Computed values

Task: estimate the r2SCAN result for Re2Zr4N in #227.
Answer: compression modulus 194 GPa

Task: estimate the r2SCAN result for InSc2S in #194.
Answer: compression modulus 82 GPa

Task: estimate the r2SCAN result for Ti2RbOSe2 in #123.
Answer: compression modulus 53 GPa

Q: What does r2SCAN give for Ta5HfC6 in #12?
A: The compression modulus is 324 GPa.